According to r²SCAN, CuAg<sub>2</sub>SbTe<sub>4</sub> in I-42m, #121 (uniaxially strained by -1% along [100]) (remark: without LO-TO splitting) has a highest Γ-point phonon frequency of 170 cm^-1.
According to r2SCAN+rVV10, rhombohedral graphite (C) (under an applied pressure of 3 GPa) has a change in cell volume of -5.261 %.
At the HLE16 level, CsBeAs in P-6m2 shows a mean high-frequency relative permittivity of 5.891 and a long-wavelength index of refraction (isotropic average) of 2.427.
According to PBEsol+D3(BJ), NaH<sub>2</sub>I in P2<sub>1</sub>/m, #11 has an average electron effective mass of 0.58 m0.
According to PET-OMAD-S+D3(BJ) (machine-learned potential), Hg3Zn2Te5 in I-4m2 (-1.2% uniaxial strain along [001]) (remark: without LO-TO splitting) has a highest Γ-point phonon frequency of 189 cm^-1.
According to r²SCAN, CsRb2Au3 in P4/mmm (remark: without LO-TO splitting) has a highest Γ-point phonon frequency of 93 cm^-1.
At the MEAM (force field) level, osbornite (TiN) (biaxial ε<sub>∥</sub> = -2%, (111) plane) (remark: without LO-TO splitting) shows a highest Γ-point phonon frequency of 568 cm^-1.
According to OFR2, ErBaB<sub>2</sub>O<sub>6</sub> in R-3, #148 has a largest single-site spin moment (m<sub>max</sub>) of 3.068 Bohr magnetons.
According to HSE06, GaInP<sub>2</sub> in P3m1, #156 (under an applied pressure of 1 GPa) has a theoretical E<sub>g</sub> of 1.52 eV. Experiment gives Ga0.5In0.5P (alloy, F-43m) at ambient pressure a band gap of 1.9 eV (298 K, direct, random alloy (disordered Ga/In)).
According to PET-OMat-S (machine-learned potential), CdBeGe<sub>2</sub>As<sub>4</sub> in I-42m, #121 has a VRH shear modulus G of 36.37 GPa, an aggregate Young's modulus Y (VRH) of 90.55 GPa, an elastic stiffness constant C<sub>11</sub> of 96.12 GPa, an elastic stiffness constant C<sub>12</sub> of 43.21 GPa, an elastic stiffness constant C<sub>13</sub> of 41.55 GPa and an elastic stiffness constant C<sub>33</sub> of 88.21 GPa.
At the HSE06 level, MnIr2Ga in P4/mmm shows a formation energy per atom of -0.54 eV atom⁻¹.
At the HSEsol level, Pt<sub>4</sub>In<sub>5</sub>Hf in C2/m, #12 shows a theoretical E<sub>g</sub> of 0.00 eV.
According to rev-vdW-DF2, GaAgPtPd in I4/mmm, #139 (biaxial ε<sub>∥</sub> = +2%, (001) plane) has an average volume per atom of 15.8 Å³ per atom.
At the AM05 level, Zn<sub>3</sub>HgMg<sub>2</sub>S<sub>6</sub> in P3m1, #156 shows a theoretical E<sub>g</sub> of 1.06 eV.
At the PBEsol+D3 level, GaMg<sub>2</sub> in P6<sub>3</sub>/mmc, #194 shows a formation energy per atom of -0.10 eV atom⁻¹. Experiment gives GaMg2 (P-62c) a formation enthalpy of -27.2 kJ/mol (derived from measured fusion and liquid mixing enthalpies, fusion and mixing calorimetry).
According to GGA-PBEsol, Zr<sub>2</sub>MgC in R-3m, #166 has a ρλ perpendicular to the c-axis of 22.57 10⁻¹⁶ Ω m², a ρ<sub>0λ</sub> along c of 46.73 10⁻¹⁶ Ω m², a ν (Hill average) of 0.230, a polycrystalline longitudinal sound velocity of 5.910 km s⁻¹, a speed of sound (shear waves, polycrystal) of 3.499 km s⁻¹ and a Debye temperature derived from elastic moduli of 437.5 K.